Simulation summary

Crystal  Symmetry  Case  Method  E_sol(P_C) [eV]  Solution energy of P on the C site at saturation [eV]  Volume change per P atom substituting for C [Å^3]
Ti3AlC2  P63/mmc  dilute P solute  DFT (r2SCAN)  -0.83  1.79  10.4
Ti2GaC MAX phase  P63/mmc  dilute P solute  DFT (r2SCAN)  -0.91  1.52  10.2
TiV2C2  Immm  dilute P solute  DFT (r2SCAN)  0.58  2.99  10.1
TiNb3C4  Cmmm  dilute P solute  DFT (r2SCAN)  1.20  2.23  9.9
TaV₂C  Cmcm  dilute solid solution of phosphorus  DFT (r2SCAN)  -2.39  0.34  8.5